Crystal & System & Theory & Zero point energy (ZPE) [eV] \\
\hline
gaseous Ge(dmamp)2⁺ & doublet, cation of: bis(1-dimethylamino-2-methyl-2-propoxo)germanium & ωB97X-D3(BJ) & 11.087 \\